{"formula": "rutile TiO2(100) surface", "sg": "P4_2/mnm, #136", "case": "9.2 Å thick layer", "xc": "PW91", "remark": "doubtful: it includes the strain energy of another functional's geometry", "surface energy per unit area [J/m^2]": 0.62, "experiment": "TiO2 (rutile, P42/mnm): mean surface energy = 2.2 J/m² (anhydrous surface)"}
{"formula": "SnGe4C", "sg": "P3m1, #156", "case": "neutral vacant germanium site (VGe) (next to 4 Ge), 24-site supercell, all Δμ = 0 relative to the elemental phases", "xc": "LDA", "formation enthalpy [eV]": 0.18}